First-principles data

According to DFT (r2SCAN), the (010) surface of Ga2BP3 (space group Cm) (16.3 Å film) has a mean distance to the nearest neighbour of 2.114 Å, a distance between the film's outermost nuclei of 15.21 Å and a shortest distance between two atoms of 1.959 Å.
At the DFT (PBEsol) level, Np2Pt2In (100) (space group P4/mbm) (11.4 Å thick) shows a mean distance to the nearest neighbour of 2.827 Å, a distance between the film's outermost nuclei of 9.921 Å and a shortest distance between two atoms of 2.796 Å.
According to hybrid DFT (HSE06), Ba2AuO2I (11-20) (space group R-3m) (10.8 Å thick) has a mean distance to the nearest neighbour of 2.406 Å, a distance between the film's outermost nuclei of 9.599 Å and a shortest distance between two atoms of 1.987 Å.
At the DFT (r2SCAN) level, V5Al (100) (space group Cmmm) (4.3 Å thick) shows a mean distance to the nearest neighbour of 2.438 Å, a distance between the film's outermost nuclei of 2.295 Å and a shortest distance between two atoms of 2.376 Å.
At the DFT (r2SCAN) level, Mo2Ru4CuAl (11-20) (space group R-3m) (8.5 Å thick) shows a mean distance to the nearest neighbour of 2.522 Å, a distance between the film's outermost nuclei of 6.811 Å and a shortest distance between two atoms of 2.478 Å.
According to DFT (r2SCAN), Mn3Ni (10-10) (space group P6_3/mmc) (12.8 Å thick) has a mean distance to the nearest neighbour of 2.354 Å, a distance between the film's outermost nuclei of 11.27 Å and a shortest distance between two atoms of 2.281 Å.
According to DFT (r2SCAN), the (10-11) surface of PdNi2 (space group P-3m1) (8.8 Å film) has a mean distance to the nearest neighbour of 2.446 Å, a distance between the film's outermost nuclei of 8.098 Å and a shortest distance between two atoms of 2.368 Å.
At the hybrid DFT (HSE06) level, the (010) surface of MgTl2Cl4 (space group C2/m) (9.5 Å film) shows a mean distance to the nearest neighbour of 2.580 Å, a distance between the film's outermost nuclei of 8.827 Å and a shortest distance between two atoms of 2.289 Å.
According to hybrid DFT (HSE06), the (11-20) surface of wurtzite MgS (space group P63mc) (14.1 Å film) has a mean distance to the nearest neighbour of 2.410 Å, a distance between the film's outermost nuclei of 12.26 Å and a shortest distance between two atoms of 2.354 Å.
According to r2SCAN+D3(BJ), an atomically thin sheet of Ta2CrS5Se (space group Cm) (2L) has a mean distance to the nearest neighbour of 2.420 Å, a height between the outermost atoms of 9.402 Å and a mean spacing of the layers of 6.189 Å.
At the DFT (PBEsol) level, Ti2PdCu2Zn2 (10-11) (space group R-3m) (10.8 Å thick) shows a mean distance to the nearest neighbour of 2.474 Å, a distance between the film's outermost nuclei of 9.794 Å and a shortest distance between two atoms of 2.421 Å.
According to hybrid DFT (HSE06), Cs2OsO2F4 (010) (space group C2/m) (9.5 Å thick) has a mean distance to the nearest neighbour of 2.106 Å, a distance between the film's outermost nuclei of 9.159 Å and a shortest distance between two atoms of 1.723 Å.
At the hybrid DFT (HSE06) level, MgCd4SeTe4 (010) (space group Cm) (4.5 Å thick) shows a mean distance to the nearest neighbour of 2.683 Å, a distance between the film's outermost nuclei of 2.983 Å and a shortest distance between two atoms of 2.580 Å.
At the DFT (r2SCAN) level, MnFe2Co2 (001) (space group Fmmm) (9.9 Å thick) shows a mean distance to the nearest neighbour of 2.405 Å, a distance between the film's outermost nuclei of 8.049 Å and a shortest distance between two atoms of 2.381 Å.
At the DFT (r2SCAN) level, ZrCoPt2 (100) (space group I4/mmm) (3.9 Å thick) shows a mean distance to the nearest neighbour of 2.708 Å, a distance between the film's outermost nuclei of 2.063 Å and a shortest distance between two atoms of 2.702 Å.
According to DFT (r2SCAN), LaVOSe2 (010) (space group C2/m) (3.9 Å thick) has a mean distance to the nearest neighbour of 2.231 Å, a distance between the film's outermost nuclei of 3.585 Å and a shortest distance between two atoms of 1.795 Å.
At the hybrid DFT (HSE06) level, B2CS (110) (space group I-42d) (7.3 Å thick) shows a mean distance to the nearest neighbour of 1.636 Å, a distance between the film's outermost nuclei of 6.238 Å and a shortest distance between two atoms of 1.459 Å.
At the DFT (r2SCAN) level, TiZnGa (11-20) (space group P-6m2) (12.5 Å thick) shows a mean distance to the nearest neighbour of 2.562 Å, a distance between the film's outermost nuclei of 10.97 Å and a shortest distance between two atoms of 2.400 Å.
According to DFT (PBEsol), a (001)-oriented film of Ta4Au (approximately 11 Å thick, {110} in cubic notation, with molybdenum replacing the outermost tantalum) has a mean distance to the nearest neighbour of 2.685 Å, a height between the outermost atoms of 8.565 Å and a distance from a replaced site to the nearest atom of the rest of the film of 2.649 Å.
At the DFT (r2SCAN) level, the (11-20) surface of BaCaAs2 (space group P-6m2) (7.1 Å film) (remark: doubtful: the cells may differ in a second way, such as a distortion that only some of them made, so their differences needn't come from the stated change) shows a mean distance to the nearest neighbour of 2.785 Å and a distance between the film's outermost nuclei of 5.258 Å.
At the DFT (PBEsol) level, a (10-11)-oriented film of Ti4Mo3 (approximately 11 Å thick, {433} in cubic notation, with hafnium replacing the outermost titanium) shows a mean distance to the nearest neighbour of 2.632 Å, a height between the outermost atoms of 10.81 Å and a distance from a replaced site to the nearest atom of the rest of the film of 2.723 Å.
At the HSE06+D3 level, an atomically thin sheet of Hf2SnSe6 (space group P-31m) (3L) shows a mean distance to the nearest neighbour of 2.674 Å, a height between the outermost atoms of 16.02 Å and a mean spacing of the layers of 6.442 Å.
According to DFT (r2SCAN), a (100) slab of Z phase (TaCrN) (12.0 Å thick) has a mean distance to the nearest neighbour of 2.084 Å, a distance between the film's outermost nuclei of 10.58 Å and a shortest distance between two atoms of 1.976 Å.
At the DFT (PBEsol) level, CaFePN (100) (space group P4/nmm) (5.4 Å thick) shows a mean distance to the nearest neighbour of 1.911 Å, a distance between the film's outermost nuclei of 3.801 Å and a shortest distance between two atoms of 1.604 Å.
According to DFT (PBEsol), Sc2GeSe (10-10) (space group R-3m) (4.4 Å thick) has a mean distance to the nearest neighbour of 2.651 Å, a distance between the film's outermost nuclei of 3.147 Å and a shortest distance between two atoms of 2.532 Å.
According to DFT (r2SCAN), Ag3SeF2 (010) (space group Immm) (7.7 Å thick) has a mean distance to the nearest neighbour of 2.419 Å, a distance between the film's outermost nuclei of 5.510 Å and a shortest distance between two atoms of 2.256 Å.
According to DFT (PBEsol), TiMnIrGe (110) (space group F-43m) (8.4 Å thick) has a mean distance to the nearest neighbour of 2.515 Å, a distance between the film's outermost nuclei of 6.708 Å and a shortest distance between two atoms of 2.487 Å.
According to DFT (PBEsol), a (100)-oriented film of Ba3Al2Sn2 (about 11 Å thick, with gallium in place of the outermost aluminum) has a mean distance to the nearest neighbour of 3.027 Å, a height between the outermost atoms of 9.473 Å and a distance from a replaced site to the nearest atom of the rest of the film of 2.751 Å.
According to hybrid DFT (HSE06), the (100) surface of LaInOSe2 (space group P4/nmm) (4.1 Å film) has a mean distance to the nearest neighbour of 2.408 Å, a distance between the film's outermost nuclei of 3.041 Å and a shortest distance between two atoms of 2.214 Å.
According to hybrid DFT (HSE06), VNbO4 (110) (space group C2/m) (7.3 Å thick) has a mean distance to the nearest neighbour of 1.876 Å, a distance between the film's outermost nuclei of 6.413 Å and a shortest distance between two atoms of 1.807 Å.
At the DFT (r2SCAN) level, Ta4CN3 (11-20) (space group P-6m2) (5.9 Å thick) shows a mean distance to the nearest neighbour of 2.096 Å, a distance between the film's outermost nuclei of 4.259 Å and a shortest distance between two atoms of 2.026 Å.
At the DFT (r2SCAN) level, PdCrO4 (110) (space group I4_1md) (6.7 Å thick) shows a mean distance to the nearest neighbour of 1.816 Å, a distance between the film's outermost nuclei of 6.249 Å and a shortest distance between two atoms of 1.682 Å.